Task: estimate the transition-state theory on rev-vdW-DF2//r2SCAN+rVV10 result for the reaction PH3(g) → PH2* + H* (dissociative adsorption; PH2 goes to the Si atom and H to the Ge atom) at the two atoms of one dimer (bare Si and bare Ge) on 2×1-reconstructed clean Si(001) (2.36 nm² cell) (remark: r2SCAN+rVV10 missed its lab check on barriers).
Answer: log10 k_ads→TS (k in s⁻¹) at 800 °C 8.8 and log10 k_ads→TS (k in s⁻¹) at 1000 °C 9.4

Task: estimate the r²SCAN result for F in an interstitial position (F_i) in quartz (SiO2) (#154).
Answer: nearest-neighbour F–Si distance, charge state 0 1.68 angstrom and nearest-neighbour F–Si distance, charge state -1 1.73 angstrom

Task: estimate the scalar-relativistic r2SCAN result for the Sr + Pb system (two neutral atoms in free space) (lowest electronic state found).
Answer: highest occupied one-electron energy level at an internuclear separation of 2.4 Å -3.49 eV, highest occupied one-electron energy level at an internuclear separation of 2.6 Å -3.60 eV and highest occupied one-electron energy level at an internuclear separation of 2.8 Å -3.71 eV

Task: estimate the ωB97X-D3(BJ) result for an intermediate of the gas-phase reaction SiCl(CH3)3 + Si(NH2)(OSiH3)3 → Si(CH3)3(NHSi(OSiH3)3) + HCl (singlet, whose only reacting bonds are the old H-N and the new Si-N; second reactant: a molecular model of an amino group on oxide; surface modeled: silicon oxynitride).
Answer: Si-Cl bond length (bond that breaks during the reaction) 3.89 angstrom, Si-Cl Mayer bond order (bond broken by the reaction) 0.03, H-N bond length (bond that breaks during the reaction) 1.11 angstrom, H-N Mayer bond order (bond broken by the reaction) 0.66, Si-N bond distance (bond that forms during the reaction) 1.83 angstrom and MBO of the Si–N bond that forms in the reaction 0.85

Q: What does HSE give for O replacing N complexed with a missing Ga atom (O_N–v_Ga) in wurtzite GaN (charge 0, spin 1, about Cs symmetry, nucleus: N with 3 Ga at 1.87 to 1.88 Å, 3.44 Å from the atom with the most spin) (remark: the ground state is unsure)?
A: The smallest-magnitude principal value of the ¹⁴N hyperfine tensor is 5.36 MHz, the principal component of A(¹⁴N) with the second-largest magnitude is 5.80 MHz, the largest-magnitude principal value of the ¹⁴N hyperfine tensor is 14.5 MHz and the core-polarization contribution to the ¹⁴N isotropic hyperfine coupling constant is -3.10 MHz.

Task: estimate the HSE06 on r2SCAN geometries result for a Ga atom (neighbours O at 1.85, 1.86, 1.93, 2.01 and 2.18 Å; nearest metal Zn at 2.77 Å; 3.26 Å from the defect) at interstitial H (charge 0; as H on metal; nearest metals Zn at 1.8 Å, Zn at 1.8 Å, Zn at 2.8 Å, Ga at 3.1 Å and Ga at 3.1 Å) in amorphous InGaZnO4 of low density (5.53 g/cm³) (remark: a learned potential made the glass; the structure isn't a minimum in HSE06; this form is never the stable one in HSE06).
Answer: s-like net spin within the atom's PAW radius -0.002 electrons, α minus β p-electron population in the atom's PAW sphere -0.002 electrons and on-site d spin population (PAW sphere) 0.002 electrons

Task: estimate the r2SCAN+rVV10 result for a single Co adatom on Al-substituted Cu(111) (Al in 1/4 of the top layer) (remark: this method missed its lab check on metal adatoms; the added element's arrangement is assumed).
Answer: adsorption energy relative to the free atom (negative = bound) -3.231 eV

Q: What does r²SCAN give for vacant O site in amorphous In–Ga–Zn oxide (In:Ga:Zn = 2:1:1) (mean over O sites bonded to 1 In + 3 Zn) (remark: a learned potential made the glass; not checked against measurements)?
A: The energy relative to the average O site, charge +2 is 0.06 eV.

Q: What does scalar-relativistic r2SCAN give for the Rb + In system (two neutral atoms in free space) (lowest electronic state found, spin-unrestricted)?
A: The total spin squared ⟨S²⟩ at an interatomic distance of 2.2 Å is 2.01, the total spin squared ⟨S²⟩ at an interatomic distance of 2.4 Å is 2.01, the total spin squared ⟨S²⟩ at an interatomic distance of 2.6 Å is 2.01, the total spin squared ⟨S²⟩ at an interatomic distance of 2.8 Å is 2.01 and the total spin squared ⟨S²⟩ at an interatomic distance of 3 Å is 2.01.

Q: What does HSE06 on r2SCAN+rVV10 geometries give for a free-standing (110) film of 8 cation layers cut from monoclinic (P21/c) ZrO2 (at -1.5% biaxial strain, bare) (remark: this method missed its lab check; the k-mesh can miss a band edge)?
A: The ionization energy from the bulk VBM averaged over both surfaces is 6.85 eV.

Q: What does rev-vdW-DF2 give for the decomposition of surface-bound HCOOH to surface-bound HCOO and hydrogen adatom on W(110) (remark: not checked against measurements)?
A: The ΔE of reaction with adsorbates at infinite separation is -1.09 eV.

Q: What does r²SCAN give for MoSi2 (I4/mmm) (C11b structure, in shear on (001) along [100], other stresses relaxed)?
A: The true shear stress τ at γ = 28% is 30.4 GPa.

Task: estimate the CCSD(T)//PBE0-D3(BJ) result for the gas-phase reaction Te(OtBu)2 + NH3 → Te(NH2)(OtBu) + tBuOH (remark: not checked against measurements).
Answer: reaction enthalpy at 298 K 12.7 kJ mol⁻¹

Q: What does rev-vdW-DF2 give for Ir(111): B2* → 2 B* (remark: not checked against measurements)?
A: The ΔE of reaction with adsorbates at infinite separation is -0.15 eV.

Q: What does transition-state theory on r2SCAN-D4//PBE0-D3(BJ) give for the gas-phase reaction GeCp2 + H2O → GeCp(OH) + CpH (remark: not checked against measurements; the barrier from the reactants' complex may be much higher)?
A: The log10(k_obs/s⁻¹) under pseudo-first-order conditions, 100 Pa co-reactant, 200 °C is -1.6, the log10(k_obs/s⁻¹) under pseudo-first-order conditions, 100 Pa co-reactant, 300 °C is -1.0 and the log10(k_obs/s⁻¹) under pseudo-first-order conditions, 100 Pa co-reactant, 400 °C is -0.5.

Q: What does r²SCAN give for Fe diffusion via vacancies in cubic Mo (#229) (on Mo's site, paired with a vacancy of Mo)?
A: The net Bader charge of the Fe atom in the transition state is -0.09 e, the μ(Fe) at the transition state is 2.72 Bohr magnetons, the relaxation volume ΔV_rel at the transition state is -9.3 Å^3 and the closest Fe-Mo contact in the saddle-point configuration is 2.65 angstrom.

Task: estimate the RPA+rSE@PBEsol//r2SCAN+rVV10 result for SiH4 adsorbed on bare wurtzite ZnO(10-10) (coverage 0.75 per nm², intact) (remark: not checked against measurements; at best metastable, as a reacted form is lower in r2SCAN+rVV10).
Answer: Ead (negative values indicate attraction to the surface) -0.47 eV

Q: What does harmonic transition-state theory on optB88-vdW//rev-vdW-DF2 give for the elementary step CHCHC* + * → CHC* + CH* on tetragonal WSi2(112) with Si termination (remark: the same calculation in rev-vdW-DF2 missed its lab check on barriers; the surface itself rearranges; a much lower path may exist)?
A: The common logarithm of the rate constant of the back reaction in s⁻¹ per site, at 300 °C and unit coverages is -5.6.

Task: estimate the HSE06 on r2SCAN geometries result for an O atom (bonded to 2 In and 1 Ga; 2.60 Å from the defect) at an O vacancy holding one H (charge -1; as H on metal; the missing O was bonded to 3 In and 1 Zn; nearest metals In at 1.7 Å, In at 2.1 Å, In at 2.5 Å, In at 2.7 Å and Zn at 3.7 Å) in amorphous 3:1:2 indium-gallium-zinc oxide (remark: such values missed their lab check; a learned potential made the glass; it may ionize in a larger cell; metals trap two of the electrons, and in HSE06 such forms are almost never as stable as charge +1).
Answer: ¹⁷O quadrupolar coupling constant C_Q 5.29 MHz

Q: What does LAK on r2SCAN geometries give for an O atom (neighbours Ga at 1.87 Å (which has 4 O), Ga at 1.88 Å (4 O), Zn at 2.01 Å (5 O); H at 2.16 Å; 2.16 Å from the defect) at interstitial H (charge 0; as H on metal; nearest metals Zn at 1.9 Å, Ga at 1.9 Å, Ga at 2.2 Å, Ga at 2.9 Å and Zn at 2.9 Å) in a-GaZnO (Ga:Zn = 5:1) (remark: a learned potential made the glass; this form is never the stable one in HSE06)?
A: The s-like net spin within the atom's PAW radius is 0.003 electrons and the α minus β p-electron population in the atom's PAW sphere is 0.090 electrons.

Q: What does r²SCAN give for Si occupying the Ru sublattice at the Σ9 (221)[1-10] symmetric tilt boundary of CsCl-structured RuAl (1.25 solute atoms per nm²) (remark: not checked against measurements)?
A: The minimum E_seg with respect to an equivalent bulk RuAl site (negative if bound) is -1.47 eV.

Q: What does harmonic transition-state theory on rev-vdW-DF2 give for the reaction NbH3(cyclo[CCHCHCHCH])(Cp)* → NbH3(Cp)* + cyclo[CCHCHCHCH]* on Si-terminated NbSi2(10-12) (remark: this method missed its lab check on barriers)?
A: The base-10 logarithm of the forward reaction rate constant in s⁻¹ at 200 °C is 1.2, the base-10 logarithm of the forward reaction rate constant in s⁻¹ at 300 °C is 3.5 and the base-10 logarithm of the forward reaction rate constant in s⁻¹ at 400 °C is 5.1.

Task: estimate the harmonic transition-state theory on r2SCAN+rVV10//rev-vdW-DF2 result for the reaction Rh(CH3CH(CH2)CH3)F5* → Rh(CH3C(CH2)CH3)F5* + H* on Al/Rh-terminated RhAl(110) (remark: the same calculation in rev-vdW-DF2 missed its lab check on barriers; only an estimate, as no saddle converged; a reactant or product has no intact minimum).
Answer: common logarithm of the rate constant of the back reaction in s⁻¹ per site, at 300 °C and unit coverages 3.1

Q: What does HISS give for an O vacancy with added H near the interface of amorphous Al2O3 on bixbyite In2O3(001) (2.4 Å into the bixbyite In2O3 from interface 1) (remark: one site in one model; shallow levels aren't counted; the passivant doesn't stay bonded at the defect; its depth differs with its charge)?
A: The equilibrium charge state (EF at the VBM of bixbyite-phase In2O3) is 3 e and the lowest-energy charge state when the Fermi level lies at the conduction band edge of bixbyite In2O3 is 1 e.

Task: estimate the r2SCAN+rVV10 result for the reaction MoCl5 → MoCl4* + Cl* at a full inhibitor layer of (dimethylamino)trimethylsilane (bound by SiMe3(NMe2) → SiC5H14N* + ½ H2; 1.8 per nm²), less one molecule per cell, on bare Pt(111) (1.67 nm² cell) (remark: not checked against measurements; an unconfirmed saddle).
Answer: TS energy relative to separated reactants -3.63 eV, reaction barrier from the adsorbed state 0.08 eV and ΔE‡ shift of the TS level by the inhibitor (inhibited − uninhibited, best site on each) -0.53 eV

Q: What does RPBE on r2SCAN geometries give for W replacing Zr (W_Zr) in hexagonal ZrB2 (#191) (remark: not checked against measurements; may not be converged with the cell's size)?
A: The dissolution energy of W with elemental bulk W and Zr as reference states is 2.64 eV.

Q: What does HSE give for Hf on B's site in Al7BN8 (Cm) (an ordered alloy) (remark: a lower state may be missing; a further charge may be stable; this method missed its lab check)?
A: The most positive stable charge state is 1 e and the lowest value of q among the stable charge states is -1 e.

Q: What does CCSD(T)//ωB97X-D3(BJ) give for the gas-phase reaction e + TaO2F → TaO2 + F⁺ + 2e (remark: not checked against measurements)?
A: The thermochemical threshold at 0 K is 23.28 eV.

Task: estimate the RPBE result for Sn at the coincidence interface of Mo(110) with β-Si3N4(0001) (one solute atom per 1.05 nm², matched at 15:2 surface cells, rotated by 19.5°, Si3N4 strained by 3.6% and 1.5%) (remark: not checked against measurements; an idealized interface, with no sites tried inside the Si3N4).
Answer: segregation energy at the most stable site, relative to a substitutional site in bulk Mo (negative = favorable segregation) -1.11 eV

Task: estimate the r2SCAN+rVV10 result for rock-salt-structured MgO with Mg-site Be substitution (3 in 16 f.u.) (lowest arrangement found, stress-free, space group Cm, pseudocubic axes a ≤ b ≤ c) (remark: not checked against measurements; includes local shifts around the defects).
Answer: avg. Mg polar shift ∥ a 0.024 angstrom, mean Mg polar displacement ⟨ub⟩ 0.057 angstrom, mean polar off-centring of magnesium along the c axis 0.057 angstrom and ionic polarization P_ion (nominal charges) 32.0 μC/cm2

Task: estimate the rev-vdW-DF2 result for solid Ti(C8H16O2S)2 (C8H16O2S has SMILES CC(C)([O-])CSCC(C)(C)[O-]) (molecular crystal, space group C2/c, 2 formula units per primitive cell).
Answer: mean distance between bonded titanium and oxygen atoms 1.823 angstrom, shortest H···H contact between neighboring molecules 2.13 angstrom, shortest non-bonded S...H distance between molecules 2.85 angstrom, shortest non-bonded C...H distance between molecules 2.80 angstrom and shortest non-bonded Ti...C distance between molecules 4.12 angstrom

Q: What does transition-state theory on HSE06-D3(BJ)//r2SCAN+rVV10 with a CCSD(T) cluster correction give for the reaction GeCl2(g) + H* → GeHCl2* (insertion in a surface bond) at a surface Si atom on H/Si(001)-(2×1) surface (2.36 nm² cell) (remark: not checked against measurements)?
A: The log10 surface reaction rate constant (s⁻¹, from the adsorbed state, 800 °C) is 6.9 and the log10 surface reaction rate constant (s⁻¹, from the adsorbed state, 1000 °C) is 7.7.